DFT results

Cu₂GaBSe₄ [I4̄] | PBEsol | E_form -0.3 eV per atom
In₂AlGaN₃P [Cm] | HSE06 | cell volume per atom 15 Å3/atom
Ta₃Mo₂ [I4/mmm] | HSE06 | cell volume per atom 17 Å3/atom
SrAg₃Al₂ [P6/mmm] | MACE-MPA-0 (machine-learned potential) | cell volume per atom 21 Å3/atom
BaSrHf₂O₆ [R3], +1.5% [0001]/[112̄0] shear strain | r²SCAN (remark: without LO-TO splitting) | highest optical phonon frequency at Γ 674 cm⁻¹
NiPd₃In₈ [Pm3̄m] | r²SCAN | D_calc 8.452 g/cm^3 | mean nearest-neighbour (NN) spacing 2.707 Å | lattice parameter a 6.339 Å | average nearest-neighbor distance around Pd (CN = 8) 2.764 Å | average nearest-neighbor distance around Ni (CN = 8) 2.688 Å
Ta₅Mo [P4/mmm] | vdW-DF2 | cell volume per atom 19 Å3/atom
CaIrSn [P4/nmm] | PET-OMat-S (machine-learned potential) | E_form -0.6 eV per atom
BaMgCu2P2 [P-3m1] | BEEF-vdW | calculated band gap Eg 0.0 eV
HfCl2 [R3m] | HSE06+D3 | calculated band gap Eg 1.5 eV
Na₂ZnSiS₂Se₂ [Fmm2], -1.2% isotropic strain within the (010) plane | SCAN+rVV10 | E(ε) − E(0) 2.225 meV atom⁻¹ | average in-plane stress (tensile positive) -1.233 GPa
LaY₂LuO₆ [P3m1] | DSH+SOC | calculated band gap Eg 6.7 eV
AlB₃P₂Sb₂ [Cmm2], external pressure of 6 GPa | HSE06 (remark: without LO-TO splitting) | highest optical phonon frequency at Γ 678 cm⁻¹
CoInO4 [P21/c], on the lattice of IrInO4 | HSE06 | largest single-site spin moment (m_max) 0.750 μB
MgLa₃Y₂ [P4/mmm], under uniaxial strain of +1.5% in the [110] direction, other dimensions fixed | r²SCAN (remark: doubtful: it relaxed to a cell whose proportions differ from the given one's by over 8%) | min. optical phonon freq. at Γ (imag. as negative) 47.30 cm⁻¹
Rb₃Cr₃Se₅S [Cm] | MACE-MPA-0 (machine-learned potential) | aggregate shear-wave velocity VS 2.285 km/s | Debye temperature derived from elastic moduli 260.0 K
Mg₂ScZrAu₂Cu₂ [P4̄m2], at the lattice parameters of Mg₂ScZrAu₂Ag₂ | WC | near-Fermi-level density of states (DOS, window half-width ≈ 0.2 eV) 0.636 states/eV per atom
MgTl₂SiSe₄ [I4̄2m], at the lattice parameters of MgTl₂SiTe₄ | LDA | calculated smallest valence-to-conduction band gap at the same k-point 0.779 eV
CsTlSnF₆ [P312] | PBEsol (remark: without LO-TO splitting) | highest optical phonon frequency at Γ 528 cm⁻¹
Mn₂Fe₄AlIn₅ [I4/mmm] | LDA | near-Fermi-level density of states (DOS, window half-width ≈ 0.4 eV) 1.116 states/eV per atom | spin polarisation in the vicinity of the Fermi level -47.94 % | largest single-site spin moment (m_max) 2.901 μB
La₆N₄SeS [C2/m] | MACE-MPA-0 (machine-learned potential) | min. optical phonon freq. at Γ (imag. as negative) 67.07 cm⁻¹
Hf₂WNi [P4/mmm] | PBEsol | E_form -0.2 eV per atom
In₃GaNAs₃ [R3m] | PBEsol (remark: without LO-TO splitting) | highest optical phonon frequency at Γ 499 cm⁻¹
wolframite-type zinc tungstate, uniaxial [001] strain of -2.4% | r²SCAN | calculated band gap Eg 3.2 eV
ordered ZnS₀.₈Se₀.₂ [R3m] | SevenNet-l3i5 (machine-learned potential) | min. optical phonon freq. at Γ (imag. as negative) 41.90 cm⁻¹
FrRb₂TaO₄ [I4̄2m], -2% isotropic strain within the (001) plane | PBEsol (remark: without LO-TO splitting) | highest optical phonon frequency at Γ 821 cm⁻¹
CdZnSnSe₄ [I4̄], +1% isotropic strain within the (001) plane | PBEsol (remark: without LO-TO splitting) | highest optical phonon frequency at Γ 236 cm⁻¹
PdF4 [Fdd2], +0.8% biaxial strain in the (001) plane | PBEsol | E(ε) − E(0) 0.440 meV atom⁻¹ | average in-plane stress (tensile positive) 0.711 GPa
MnHfF₆ [Fm3̄m] | r²SCAN | calculated band gap Eg 4.0 eV
ordered Mg₀.₆Zn₀.₄O [C2/m] | r2SCAN+D4 | one-third of the trace of the high-frequency dielectric tensor 3.608 | mean long-wavelength refractive index 1.899
SnGeSiO₆ [P312], (0001)-plane biaxial strain: -4.5%, cell clamped out of plane | r²SCAN | min. optical phonon freq. at Γ (imag. as negative) 222.6 cm⁻¹ | one-third of the trace of the high-frequency dielectric tensor 3.581 | mean long-wavelength refractive index 1.892 | optical birefringence (extraordinary minus ordinary) -0.006
InGaZnO4 [R3m], at 16 GPa | PBEsol on HSE06 bands with spin–orbit coupling | directionally averaged electron mobility at 300 K 299.9 cm² V⁻¹ s⁻¹ | electron mobility perpendicular to the c axis at 300 K 318.6 cm² V⁻¹ s⁻¹ | electron mobility along the c axis at 300 K 262.5 cm² V⁻¹ s⁻¹; vs measured: InGaZnO4 (amorphous): electron mobility = 19 cm²/(V s) (Hall mobility, high-quality film, annealed at 400 C), electron mobility = 15 cm²/(V s) (Hall mobility, high-quality film, as deposited, 3-5e19 carriers per cm3)